Simulation summary

Q: What does LAK ΔSCF on r²SCAN geometries give for a Zn atom (neighbours O at 1.86, 1.87, 1.94 and 2.34 Å; nearest metal In at 3.03 Å) in amorphous InGaZnO₄ quenched at 270 K/ps (defect-free, melt-quenched sample 8) (remark: not checked against measurements; a learned potential made the glass)?
A: The Zn 2p BE shift vs. mean Zn BE of the defect-free film is -0.16 eV.

Task: estimate the transition-state theory on optB88-vdW//r²SCAN+rVV10 result for the reaction [C2H3O2]* + TiCl4 → Cl* + [C2H3O2]TiCl3 at a full inhibitor layer of acetic acid (bound by AcOH + NH2* → C2H3O2* + NH3; 4.3 per nm²), less one molecule per cell, on amorphous Si₃N₄ with 4.3×10¹⁴ cm⁻² NH₂ and 4.3×10¹⁴ cm⁻² NH (at a gas pressure of 10 Pa, in a 1.16 nm² simulation cell) (remark: not checked against measurements; its edge-sharing tetrahedra may be unusually reactive; one patch of a glass that a learned potential made; the slab has a lower form; with estimated vibrations).
Answer: log10 of the net rate per site in s⁻¹ at 150 °C, for this reaction in the absence of competing ones -12.4, log10 of the net rate per site in s⁻¹ at 250 °C, for this reaction in the absence of competing ones -7.6 and log10 of the net rate per site in s⁻¹ at 350 °C, for this reaction in the absence of competing ones -5.8